First-principles data

Al3 Au2 Co2 In3 [No. 6] by GGA-PBE => mean interatomic distance between gold and its 9 nearest neighbouring atoms 2.786 Å
Ag4 Au2 In5 Sn1 [No. 8] by r²SCAN => mean interatomic distance between gold and its 9 nearest neighbouring atoms 2.975 Å, mean interatomic distance between tin and its 9 nearest neighbouring atoms 3.038 Å
Al3 Au1 Co2 Cu1 In3 [No. 6] by GGA-PBE => mean interatomic distance between gold and its 9 nearest neighbouring atoms 2.770 Å, mean interatomic distance between copper and its 9 nearest neighbouring atoms 2.674 Å